Calculated properties

[r2SCAN] Co3 Ir3 Ta1 W1 [Amm2]: calculated band gap = 0.0 eV
[r2SCAN+D3(BJ)] Al2 S4 Te1 [C2/m], +1.5% shear strain between [010] and [100]: calculated band gap = 1.9 eV
[LMBJ] Ag1 F7 In2 [R-3m], -2.25% uniaxial strain along [0001]: calculated band gap = 3.1 eV
[PBEsol+SOC] C1 O1 Y1 [C2/m]: calculated band gap = 2.9 eV